formula, space group, functional, result
In2SrBa2, P-3m1, r²SCAN, plasmonic quality −ε1/ε2 at 633 nm 0.41; sunlight absorbed by an opaque piece 44 %; daylight through a 10 nm film 35 %; width of hyperbolic range 0.00 eV; mean interband ε2 from 800 to 2500 nm 28
Au4Si, Im-3m, r²SCAN, plasmonic quality −ε1/ε2 at 633 nm 0.35; sunlight absorbed by an opaque piece 33 %; daylight through a 10 nm film 18 %; mean interband ε2 from 800 to 2500 nm 65
In2Y4O, I4/mmm, r²SCAN, plasmonic quality −ε1/ε2 at 633 nm 0.15; sunlight absorbed by an opaque piece 48 %; daylight through a 10 nm film 39 %; width of hyperbolic range 0.00 eV; mean interband ε2 from 800 to 2500 nm 31
HfTiN2, P63/mmc, r²SCAN, plasmonic quality −ε1/ε2 at 633 nm 0.35; sunlight absorbed by an opaque piece 41 %; daylight through a 10 nm film 22 %; width of hyperbolic range 0.00 eV; mean interband ε2 from 800 to 2500 nm 28
InAuY4O, Cmcm, r²SCAN, plasmonic quality −ε1/ε2 at 633 nm 0.11; sunlight absorbed by an opaque piece 47 %; daylight through a 10 nm film 30 %; width of hyperbolic range 0.00 eV; mean interband ε2 from 800 to 2500 nm 29
FeCuO, P4/nmm, r²SCAN, plasmonic quality −ε1/ε2 at 633 nm 0.01; sunlight absorbed by an opaque piece 50 %; daylight through a 10 nm film 34 %; width of hyperbolic range 0.00 eV; mean interband ε2 from 800 to 2500 nm 27
TlNa2, C2221, r²SCAN, plasmonic quality −ε1/ε2 at 633 nm 0.57; sunlight absorbed by an opaque piece 33 %; daylight through a 10 nm film 27 %; width of hyperbolic range 0.00 eV; mean interband ε2 from 800 to 2500 nm 47
ThMgHg, P-62m, r²SCAN, plasmonic quality −ε1/ε2 at 633 nm 0.58; sunlight absorbed by an opaque piece 36 %; daylight through a 10 nm film 22 %; width of hyperbolic range 0.00 eV; mean interband ε2 from 800 to 2500 nm 51
AlLaCa, P63/mmc, r²SCAN, plasmonic quality −ε1/ε2 at 633 nm 0.10; sunlight absorbed by an opaque piece 44 %; daylight through a 10 nm film 25 %; width of hyperbolic range 0.00 eV; mean interband ε2 from 800 to 2500 nm 31
ordered SnTe0.75Se0.25, Cmmm, r2SCAN+rVV10, plasmonic quality −ε1/ε2 at 633 nm 0.27; sunlight absorbed by an opaque piece 32 %; daylight through a 10 nm film 10 %; width of hyperbolic range 0.00 eV; mean interband ε2 from 800 to 2500 nm 40
Ga4Ni3Sr3, R3m, r²SCAN, plasmonic quality −ε1/ε2 at 633 nm 0.25; sunlight absorbed by an opaque piece 44 %; daylight through a 10 nm film 33 %; width of hyperbolic range 0.00 eV; mean interband ε2 from 800 to 2500 nm 41